{"formula": "clean Ru(0001) surface", "case": "bis(ethylcyclopentadienyl)ruthenium adsorbed on a full inhibitor layer of 2,2,6,6-tetramethyl-3,5-heptanedione (enol) (bound by Hthd → C11H19O2* + ½ H2; 1.9 per nm²), 1.57 nm² cell, gas at 10 Pa", "xc": "transition-state theory on optB88-vdW//r²SCAN+rVV10", "remark": "not checked against measurements; with estimated vibrations", "log10 of the fractional coverage of physisorbed or chemisorbed intact molecules in equilibrium with the gas at 250 °C, not counting reactions": -7.4}
{"formula": "Cu native-oxide surrogate, Cu₂O(100) with 5.6 bridging OH per square nanometer", "case": "bis(ethylcyclopentadienyl)ruthenium adsorbed on a full inhibitor layer of (dimethylamino)trimethylsilane (bound by SiMe3(NMe2) + H* → SiC3H9* + C2H7N; 2.8 per nm²), 1.43 nm² cell, gas at 10 Pa", "xc": "transition-state theory on rev-vdW-DF2//r²SCAN+rVV10", "remark": "not checked against measurements; with estimated vibrations", "log10 of the fractional coverage of physisorbed or chemisorbed intact molecules in equilibrium with the gas at 250 °C, not counting reactions": -9.1}
{"formula": "amorphous MoO₃ with an OH density of 4.1 nm⁻², as a model of native Mo oxide", "case": "3-hexyne adsorbed, 1.46 nm² cell, gas at 10 Pa", "xc": "transition-state theory on HSE06-D3(BJ)//r²SCAN+rVV10", "remark": "not checked against measurements; one patch of a glass that a learned potential made", "log10 of the fractional coverage of physisorbed or chemisorbed intact molecules in equilibrium with the gas at 250 °C, not counting reactions": -7.0}
{"formula": "amorphous SiO2 with 4.1 OH per nm²", "case": "tris(acetylacetonato)ruthenium adsorbed on a full inhibitor layer of (dimethylamino)trimethylsilane (bound by SiMe3(NMe2) + H* → SiC3H9* + C2H7N; 2.8 per nm²), 1.45 nm² cell, gas at 10 Pa", "xc": "transition-state theory on HSE06-D3(BJ)//r²SCAN+rVV10", "remark": "not checked against measurements; crowded by its periodic images; one patch of a glass that a learned potential made; the slab has a lower form; with estimated vibrations", "log10 of the fractional coverage of physisorbed or chemisorbed intact molecules in equilibrium with the gas at 250 °C, not counting reactions": -7.0}
{"formula": "a-Si₃N₄ with an areal density of 4.3 per nm² for NH₂ and 4.3 per nm² for NH", "case": "bis(cyclopentadienyl)ruthenium adsorbed on a full inhibitor layer of acetic acid (bound by AcOH + NH2* → C2H3O2* + NH3; 4.3 per nm²), less one molecule per cell,, 1.16 nm² cell, gas at 10 Pa", "xc": "transition-state theory on ωB97M-V//r²SCAN+rVV10", "remark": "not checked against measurements; one patch of a glass that a learned potential made; the slab has a lower form; with estimated vibrations", "log10 of the fractional coverage of physisorbed or chemisorbed intact molecules in equilibrium with the gas at 250 °C, not counting reactions": -3.7}
{"formula": "amorphous HfO₂ with 6.7 OH/nm²", "case": "H2O adsorbed on a full inhibitor layer of ethanol (bound by EtOH + OH* → C2H5O* + H2O; 5.9 per nm²), 1.19 nm² cell, gas at 10 Pa", "xc": "transition-state theory on optB88-vdW//r²SCAN+rVV10", "remark": "r2SCAN+rVV10 missed its lab check on layers' densities and losses; one patch of a glass that a learned potential made; the reference surface relaxed to a lower form", "log10 of the fractional coverage of physisorbed or chemisorbed intact molecules in equilibrium with the gas at 250 °C, not counting reactions": -2.6}
{"formula": "bare TiN(100) surface", "case": "RuO4 adsorbed on a full inhibitor layer of acetylacetone (enol) (bound by Hacac → C5H7O2* + ½ H2; 3.4 per nm²), 1.78 nm² cell, gas at 10 Pa", "xc": "transition-state theory on rev-vdW-DF2//r²SCAN+rVV10", "remark": "not checked against measurements; each molecule is taken to wait as the bound ion; it binds more strongly between the inhibitors; its electronic state is in doubt; the adsorbed precursor is ionized, so this holds only at about one per cell; with estimated vibrations", "log10 of the fractional coverage of physisorbed or chemisorbed intact molecules in equilibrium with the gas at 250 °C, not counting reactions": 0.0}
{"formula": "bare Si0.5Ge0.5(100), with buckled dimers (p(2×2))", "case": "B2H6 adsorbed, 1.22 nm² cell, gas at 10 Pa", "xc": "transition-state theory on r²SCAN+rVV10", "remark": "not checked against measurements; one random arrangement of the alloy", "log10 of the fractional coverage of physisorbed or chemisorbed intact molecules in equilibrium with the gas at 250 °C, not counting reactions": -7.5}